Al1 Co2 Ga1 Mn2 Pd2 [P-4m2] | DFT (r2SCAN) | interband ε2 at 0.5 eV: 12 | interband ε2 at 0.75 eV: 2.8 | interband ε2 at 1 eV: 3.3 | interband ε2 at 1.25 eV: 7.1 | interband ε2 at 1.5 eV: 11 | interband ε2 at 2 eV: 22
Ag1 Au2 In1 Mg2 Y3 [Amm2] | DFT (r2SCAN) | second-order elastic constant C11: 95.3 GPa | second-order elastic constant C12: 65.6 GPa | second-order elastic constant C13: 68.5 GPa | second-order elastic constant C22: 113 GPa | second-order elastic constant C23: 51.7 GPa | second-order elastic constant C33: 116 GPa
Ir4 Si10 Tm5 [P4/mbm] | DFT (r2SCAN) | formation energy per atom: -0.96 eV atom⁻¹
V3Al [P4/mmm] | hybrid DFT (HSE06) | theoretical energy gap: 0.00 eV; vs experiment: V3Al (A15, Pm-3n): band gap = 0 eV (a metal, no gap)
Lu2GeI2 [R-3m] | r2SCAN with spin–orbit coupling | spin splitting ΔEVB: 0.00 meV | valence-band spin-splitting coefficient α: 0.00 eV Å | spin-splitting energy ΔE (CB): 0.00 meV | spin-splitting coefficient αCB: 0.00 eV Å
Ir1 O3 Sr1 [C2/c] | DFT (r2SCAN) | iridium site moment: 0.47 μ_B
Au3 Bi1 In1 [P21/m] | DFT (r2SCAN) | average Bader volume per Au atom: 22.6 Å³ | average Bader volume per In atom: 18.9 Å³ | average Bader volume per Bi atom: 24.1 Å³
C1 Cu1 Li1 O3 [Ibca] | DFT (r2SCAN) | occupation n_3d per Cu atom: 9.7 | centre of gravity of the occupied Cu 3d states with respect to the top of the valence band: -1.59 eV | occupation n_2p per C atom: 1.4 | centre of gravity of the occupied C 2p states with respect to the top of the valence band: -7.97 eV | occupation n_2p per O atom: 4.9 | centre of gravity of the occupied O 2p states with respect to the top of the valence band: -5.32 eV
SnTe (stannous telluride) [P63/mmc], 119Sn Mössbauer resonance | r2SCAN+rVV10 | isomer shift (IS) at the Sn site relative to CaSnO3 or SnO2: 3.57 mm/s | quadrupole splitting ΔEQ of Sn: 0.07 mm/s | zz component of the Sn electric-field-gradient tensor in its principal axis system: -0.79 ×10²¹ V/m² | η of the EFG at Sn: 0.00
Ba2 Pd1 Sr3 [Immm] | DFT (r2SCAN) | second-order elastic constant C44: 10.0 GPa | second-order elastic constant C55: 5.0 GPa | second-order elastic constant C66: 11.2 GPa
Si5 Sr4 Zn3 [P-6m2] | DFT (r2SCAN) | V/N: 23.6 Å³/atom
Co5 Fe1 [C2/m] | DFT (r2SCAN) | volume magnetization μ0M: 2.10 T | spin polarization of the density of states at the Fermi level: -63 %
CaMg2Zn3 [P63/mmc] | DFT (r2SCAN) | R(450 nm): 77 % | R(550 nm): 77 % | R(633 nm): 78 % | R(650 nm): 78 %
Al2 Mn1 O8 Te1 [Cmmm] | r2SCAN+U | magnitude of the Al quadrupole coupling constant: 7.09 MHz | highest-frequency Al NQR line: 2.04 MHz | zz component of the Te electric-field-gradient tensor in its principal axis system: 3.79 ×10²¹ V/m² | η of the EFG at Te: 0.75
conichalcite (calcium copper arsenate hydroxide) | r2SCAN+U | zz component of the Ca electric-field-gradient tensor in its principal axis system: -1.84 ×10²¹ V/m² | η of the EFG at Ca: 0.59 | magnitude of the Ca quadrupole coupling constant: 1.81 MHz | highest-frequency Ca NQR line: 0.374 MHz | zz component of the Cu electric-field-gradient tensor in its principal axis system: -15.4 ×10²¹ V/m² | η of the EFG at Cu: 0.94
Ho1 Pa1 S4 [P2/m] | hybrid DFT (HSE06) (remark: 4f levels left out) | theoretical energy gap: 2.39 eV
Bi1 Cl2 Zr1 [P-1] | r2SCAN+rVV10 | electron effective mass mn* (density of states): 1.6 m0 | Nc at 300 K: 5.1e+19 cm^-3 | CB1–CB2 separation: 0.27 eV | mh: 0.93 m0 | m*_DOS,h: 3.5 m0 | effective density of states in the valence band at 300 K: 1.6e+20 cm^-3
Cu1 F6 Tl2 Zn1 [I4/mmm] | r2SCAN shifted to the HSE06 gap | ordinary refractive index at 589 nm: 1.84 | refractive index for 589 nm light polarised parallel to the c-axis: 1.77
Cs1 O6 Pa1 W1 [Imma] | DFT (r2SCAN) | electron effective mass mn* (density of states): 1.7 m0 | Nc at 300 K: 5.4e+19 cm^-3 | CB1–CB2 separation: 0.07 eV | mh: 3.9 m0 | m*_DOS,h: 7.6 m0 | effective density of states in the valence band at 300 K: 5.3e+20 cm^-3
BaAu2Ga3 [C2/m] | DFT (r2SCAN) | R(450 nm): 57 % | R(550 nm): 60 % | R(633 nm): 64 % | R(650 nm): 64 %
BaMg2GeSi [I4mm] | DFT (r2SCAN) | Fermi-level density of states: 0.16 per eV per atom
SrPd3Zn9 [C2/m] | DFT (r2SCAN) | R(450 nm): 61 % | R(550 nm): 70 % | R(633 nm): 74 % | R(650 nm): 75 %
Co1 Ir1 V2 [P4/mmm] | DFT (r2SCAN) | magnetic moment per atom: 0.00 Bohr magnetons per atom
As2 He1 O3 [Fd-3m] | hybrid DFT (HSE06) | theoretical energy gap: 5.28 eV